Simulation summary

Within DFT (r2SCAN), the (210) facet of TaRhGe (space group Pnma) is found to have an energy of fluorine adsorption with the regularized-restored SCAN (r²SCAN) functional of -1.899 eV.
Within DFT (r2SCAN), HfSiS (space group P4/nmm) is found to have a Wulff shape elongation of 1, a flatness of the Wulff polyhedron of 3.61, a largest {hkl} Wulff area fraction of 63 %, a weighted surface energy γ̄ (Wulff shape) of 0.77 J/m^2, a formation energy of a 5 nm nanoparticle of -1.128 eV atom⁻¹ and a particle sphericity from the Wulff construction of 0.71.
KAlO₂ (space group Fd3̄m) was studied in hybrid DFT (HSE06), where its calculated minimum direct energy gap equals 4.59 eV.
Within DFT (r2SCAN), Ta24W7Bi (space group Fmmm) is found to have a bulk modulus B of 216 GPa.
V₂Te₂O₉ (space group Fdd2) was studied in DFT (r2SCAN), where its magnetic moment per atom equals 0.00 μB/atom.
Within r²SCAN+rVV10, ZnBe2S3 (space group Fdd2) is found to have an enthalpy of formation of -1.13 eV atom⁻¹.
KAlSb4 (space group Pnma) (temperature: 300, doping: 20) was studied in a constant relaxation time in r²SCAN with spin-orbit coupling, where its CRTA Seebeck coefficient α at an n-type carrier density of 10²⁰ cm⁻³ and 300 K equals -64 μV K⁻¹ and its Seebeck coefficient at 300 K and a hole concentration of 10²⁰ cm⁻³ in the constant relaxation time approximation equals 66 μV K⁻¹.
Within DFT (r2SCAN), BaPbP (space group P4/nmm) is found to have a magnetic moment per atom of 0.00 μB/atom.
HfVGe (space group I4/mmm) (without spin polarization) was studied in DFT (r2SCAN), where its enthalpy of formation equals -0.68 eV atom⁻¹.
ZnC₂Se₂O₆F₆ (space group R3̄) was studied in HSE06+D3, where its enthalpy of formation equals -1.15 eV atom⁻¹.
Within DFT (r2SCAN), Ti₇P₄ (space group C2/m) is found to have a mean atomic volume of 14.8 Å^3/atom.
Within DFT (r2SCAN), Cu₆ZnGa₃ (space group P2₁/m) is found to have a bulk modulus B of 134 GPa.
Within DFT (r2SCAN), GdCoSi₂ (space group Amm2) is found to have a density of 6.79 g cm⁻³, an E_coh of 5.08 eV atom⁻¹ and an electronic density of states at the Fermi level N(E_F) of 0.53 per eV per atom.
Within DFT (r2SCAN), the (104̄) facet of Ag₂Hg₂Te₃O₁₂ (space group P2₁/c) is found to have a specific surface energy of 0.56 J/m^2.
Cu₈Ag (space group I4/mmm) was studied in DFT (r2SCAN), where its enthalpy of formation equals 0.04 eV atom⁻¹.
Within DFT (r2SCAN), the (102) facet of Ta₄GeB (space group P4/mcc) (remark: on (102), O next to Ta, H to Ge and Ta) is found to have a DFT-r2SCAN reaction barrier for H₂O dissociation from the adsorbed molecular precursor of 0.34 eV and a r²SCAN transition state energy for dissociative chemisorption of H₂O of -0.885 eV.
Within hybrid DFT (HSE06), SrZn₇O₈ (space group Cm) is found to have an enthalpy of formation of -1.62 eV atom⁻¹.
Within DFT (r2SCAN), the (101̄2) facet of Hf₂TaC₃ (space group P3̄m1) (remark: on (10−12), with the saddle 0.45 eV below the gas) is found to have a ΔE‡_diss from H₂O(g) (r²SCAN) of 0.00 eV.
The (211) facet of La₇YAl₈O₂₄ (space group Pm3̄m) was studied in DFT (r2SCAN) (remark: may be polar), where its specific surface energy equals 1.89 J/m^2.
Na₂AlRhO₄ (space group C2/m) was studied in DFT (r2SCAN), where its electronic part of the relative permittivity at the r²SCAN level equals 4.07.
Within vdW-DF-cx, the (0001) facet of Pt₃Se₄ (space group R3̄m) is found to have a specific surface energy of 0.33 J/m^2.
Within DFT (r2SCAN), Li₂MnSiS₄ (space group I4̄) is found to have a bulk modulus B of 45 GPa.
The (001) surface of Fe2CoGe (space group Pmmn) was studied in DFT (r2SCAN), where its specific surface energy equals 1.33 J/m^2.
Within r²SCAN+rVV10, the (111̄) facet of In₃₁WTe₁₆S₃₂ (space group Cm) (remark: perhaps lowered by a distortion) is found to have a specific surface energy of 0.50 J/m^2.